[r²SCAN] ordered Ga0.25Al0.75N (P-43m): lowest zone-centre optic mode frequency (negative when imaginary) = 247.2 cm-1, lattice thermal conductivity (κ_xx + κ_yy + κ_zz)/3 at 300 K = 127.2 W/(m K), mean phonon thermal conductivity κ_ph at 300 K, excluding phonon-isotope scattering = 133.7 W/(m K)
[GGA-PBEsol] Au1 Ga2 La3 (P4/mmm): lowest zone-centre optic mode frequency (negative when imaginary) = 52.75 cm-1
[GGA-PBEsol] Pt1 Zn2 (P-3m1): lowest zone-centre optic mode frequency (negative when imaginary) = 82.53 cm-1
[r2SCAN+D3(BJ)] Bi1 Sb1 Te3 (P2/m), external pressure of 1.5 GPa: lowest zone-centre optic mode frequency (negative when imaginary) = 37.69 cm-1
[r²SCAN] IrCu8 (I4/mmm), +1.5% uniaxial strain along [110], other dimensions held: lowest zone-centre optic mode frequency (negative when imaginary) = 120.6 cm-1
[HSE06] ordered Cd0.5Hg0.5S (I-42d), +1% (100) biaxial strain: lowest zone-centre optic mode frequency (negative when imaginary) = 35.14 cm-1
[r2SCAN+D3(BJ)] Ruddlesden-Popper Ba2ZrO4, external pressure of 6 GPa: lowest zone-centre optic mode frequency (negative when imaginary) = 96.92 cm-1, ε_∞ (isotropic average) = 4.207, direction-averaged n(0) = 2.051, birefringence Δn (n_e − n_o) = 0.041
[LDA] Sc2 Se2 Te1 (Immm): lowest zone-centre optic mode frequency (negative when imaginary) = 52.75 cm-1
[GGA-PBEsol] Be1 Se2 Zn1 (P-4m2): lowest zone-centre optic mode frequency (negative when imaginary) = 98.77 cm-1, lattice thermal conductivity (κ_xx + κ_yy + κ_zz)/3 at 300 K = 22.93 W/(m K), phonon thermal conductivity perpendicular to the c-axis at 300 K = 24.86 W/(m K), c-axis lattice thermal conductivity at 300 K = 19.05 W/(m K), mean phonon thermal conductivity κ_ph at 300 K, excluding phonon-isotope scattering = 25.59 W/(m K)
[PET-MAD-S 1.6 (machine-learned potential)] Ag2 O4 Si1 Zn1 (Pc), +1.5% (001) biaxial strain: lowest zone-centre optic mode frequency (negative when imaginary) = 42.50 cm-1
[PET-MAD-S 1.6 (machine-learned potential)] Hf2WB2 (P4/mbm): lowest zone-centre optic mode frequency (negative when imaginary) = 118.5 cm-1
[MACE-MPA-0 (machine-learned potential)] P1 Pt5 Ti1 (P4/mmm): lowest zone-centre optic mode frequency (negative when imaginary) = 71.20 cm-1
[r2SCAN+D3(BJ)] chalcopyrite-type ZnGeP2: lowest zone-centre optic mode frequency (negative when imaginary) = 100.6 cm-1, ε_∞ (isotropic average) = 10.48, direction-averaged n(0) = 3.237; vs measured: electronic permittivity 10.07 (chalcopyrite), refractive index 3.09 (chalcopyrite)
[EAM (force field)] Mg2 Pd1 (I4/mmm), lattice parameters set to Ti2Pd values: lowest zone-centre optic mode frequency (negative when imaginary) = 247.0 cm-1
[r2SCAN+D4] Li2 Ra1 S4 Si1 (I-42m): lowest zone-centre optic mode frequency (negative when imaginary) = 81.72 cm-1, ε_∞ (isotropic average) = 4.216, direction-averaged n(0) = 2.053, birefringence Δn (n_e − n_o) = 0.018
[Stillinger-Weber (force field)] Hg2 S2 Te3 Zn3 (Imm2), uniaxial strain ∥ [100]: -2%: lowest zone-centre optic mode frequency (negative when imaginary) = 36.60 cm-1
[HSE06] Co1 Pt2 (Immm), lattice parameters set to RhPt2 values: lowest zone-centre optic mode frequency (negative when imaginary) = 93.02 cm-1
[GGA-PBEsol] VFe3 (I4/mmm) (remark: doubtful): lowest zone-centre optic mode frequency (negative when imaginary) = 175.5 cm-1
[PET-MAD-S 1.6+D3(BJ) (machine-learned potential)] Pt1 S6 Sn1 Ti1 (P3m1), shear strain of +3.6% between the [1-100] and [11-20] directions: lowest zone-centre optic mode frequency (negative when imaginary) = 27.72 cm-1
[LDA] Hf1 Mg1 Pt1 Zn1 (F-43m): lowest zone-centre optic mode frequency (negative when imaginary) = 100.8 cm-1
[HSE06] Cu2 Pb1 S4 Zn1 (I-42m): lowest zone-centre optic mode frequency (negative when imaginary) = 68.95 cm-1
[SevenNet-0 (machine-learned potential)] N1 Sc2 Sn1 (R-3m): lowest zone-centre optic mode frequency (negative when imaginary) = 82.20 cm-1
[r²SCAN] CaSn4Se3S2 (Cm): lowest zone-centre optic mode frequency (negative when imaginary) = -106.2 cm-1
[PET-OMAD-S (machine-learned potential)] NbCo2Cu (Fm-3m): lowest zone-centre optic mode frequency (negative when imaginary) = 196.4 cm-1
[r²SCAN] Al1 Ga1 In1 N3 (P63mc): lowest zone-centre optic mode frequency (negative when imaginary) = 56.83 cm-1, ε_∞ (isotropic average) = 5.684, direction-averaged n(0) = 2.384
[r²SCAN] B4 V1 Zr2 (Immm), -1.2% (001) biaxial strain: lowest zone-centre optic mode frequency (negative when imaginary) = 177.6 cm-1
[GGA-PBEsol] Al1 F6 Li1 Tl2 (Fm-3m): lowest zone-centre optic mode frequency (negative when imaginary) = 61.89 cm-1, ε_∞ (isotropic average) = 3.170, direction-averaged n(0) = 1.780, birefringence Δn (n_e − n_o) = 0.000
[MACE-MPA-0 (machine-learned potential)] Ge1 O4 Rh1 (Cmmm), uniaxial strain ∥ [010]: +2%: lowest zone-centre optic mode frequency (negative when imaginary) = 88.42 cm-1
[PET-OMat-S (machine-learned potential)] In2Al5As4P3 (R3m): lowest zone-centre optic mode frequency (negative when imaginary) = 33.67 cm-1
[PET-OMat-S+D3(BJ) (machine-learned potential)] F6 N1 O2 V1 (Cmmm), external pressure of 2 GPa: lowest zone-centre optic mode frequency (negative when imaginary) = 43.15 cm-1
[r²SCAN] Cu2ZnSnO4 (C2/m): lowest zone-centre optic mode frequency (negative when imaginary) = 83.22 cm-1
[MACE-MPA-0 (machine-learned potential)] ordered Fe3Sn0.5Ge0.5 (P4/mmm), lattice parameters set to Fe6GaGe values: lowest zone-centre optic mode frequency (negative when imaginary) = 126.9 cm-1